Calculated properties

Within vdW-DF2, Sn2Hf3SSe9 (P3m1, trigonal) is found to have a V/N of 28.6 Å^3/atom. V2TiSiC4 (P3m1) was studied in PBEsol, where its V/N equals 11.3 Å^3/atom. In3AlAs2Sb2 (P3m1) was studied in HSE06, where its calculated VBM–CBM gap equals 0.00 eV. Within PBEsol, ZnN6 (C2) (+1% uniaxial strain along [100]) is found to have a lowest ω_opt(Γ) (< 0 if imaginary) of 55.87 cm⁻¹, an ε∞ (isotropic average) of 3.072 and a polarization-averaged long-wavelength refractive index of 1.753. Within MACE-MPA-0 (machine-learned potential), CdAu2GeSeSTe2 (Cm, monoclinic) (remark: without LO-TO splitting) is found to have a highest phonon wavenumber at q = 0 (without LO–TO splitting) of 265 cm⁻¹. Within DD-PBE0, BeC2 (P42/mnm) is found to have a calculated VBM–CBM gap of 2.70 eV. Al2Ru3Mo (Cmmm, orthorhombic) was studied in r2SCAN, where its λ equals 0.293 and its electronic MFP λe (T = 300 K) equals 11.61 nm. Within PBEsol, KNa2As (Fm-3m) is found to have a formation enthalpy of -0.36 eV/atom.